First-principles data

| compound | space group | system | functional | remark | result | observed |
|---|---|---|---|---|---|---|
| C | - | nanosheet, +2% in-plane uniaxial strain perpendicular to the shortest lattice vector | PBEsol | - | min. optical phonon freq. at Γ (imag. as negative) 875.6 cm^-1 | - |
| Ti2CGe MAX phase | P63/mmc | - | PBE | - | DOS within ~0.2 eV of EF 0.414 states/eV per atom | - |
| LaI2 | - | nanosheet | PBEsol | - | DOS within ~0.2 eV of EF 0.362 states/eV per atom | - |
| SnGe2SiO8 | C2/m | +3% biaxial strain in the (001) plane | PBEsol | - | calculated band-gap energy 1.74 eV | - |
| V2NbTa2C5 | Immm | +1.2% uniaxial strain along [010] | PBE | - | unit-cell edge length a 3.090 Å; b lattice parameter 4.436 Å; lattice constant c 15.41 Å; volumetric mass density 9.699 g/cc; mean nearest-neighbour distance 2.166 Å; shortest bond length from V to its first coordination sphere 2.146 Å | - |
| Sr2NiMoS6 | Fm-3m | - | PBEsol | - | formation enthalpy -0.92 eV atom⁻¹ | - |
| 2H-SiC | - | hexagonal wurtzite as starting point | PBEsol | doubtful: it includes the strain energy of another functional's geometry | formation enthalpy -0.27 eV atom⁻¹ | SiC (phase not stated): formation enthalpy -65.3 kJ/mol (298 K) |
| TaNbN2 | Imm2 | - | revPBE | - | calculated band-gap energy 0.43 eV | - |